Hf2WMo3N6 [P3m1], at 6 GPa by r2SCAN => volumetric change -1.765 %
SnZnO2 [P4mm], at 3 GPa by r²SCAN+rVV10 => volumetric change -9.194 %
ordered Hg0.5Zn0.5S [P3m1, No. 156], at a pressure of 6 GPa by LDA => volumetric change -6.898 %
YPt2InP [P4/nmm], at 5 GPa by PBEsol => volumetric change -3.425 %
PbSi7C8 [P3m1, No. 156], at a pressure of 12 GPa by LDA => volumetric change -5.129 %
hexagonal Li3Sb [P63/mmc], at 1.5 GPa by PBEsol => volumetric change -4.513 %
HfNb4N5 [I4/mmm, No. 139], at a pressure of 3 GPa by PBE => volumetric change -1.017 %
Si7C6Ge [R3m], at 6 GPa by rev-vdW-DF2 => volumetric change -4.589 %
MoReTe4 [P-6m2, No. 187], at a pressure of 8 GPa by rev-vdW-DF2 => volumetric change -13.93 %
As2AlB3N6 [P3m1], at 4 GPa by PBE+D3(BJ) => volumetric change -7.694 %
AlB2-type scandium diboride [P6/mmm, No. 191], at a pressure of 6 GPa by PBE => volumetric change -2.934 %
defect chalcopyrite zinc indium telluride, at a pressure of 1.5 GPa by PBEsol => volumetric change -4.406 %
MnTe [P63/mmc], at 2 GPa by PBEsol => volumetric change -4.795 %
hafnium silicate [P-42_1m, No. 113], at a pressure of 10 GPa by r2SCAN => volumetric change -3.607 %
VWO5 [I4mm], at 1.5 GPa by PBEsol => volumetric change -1.075 %
GeSi2N4 [R3m, No. 160], at a pressure of 8 GPa by r2SCAN => volumetric change -2.535 %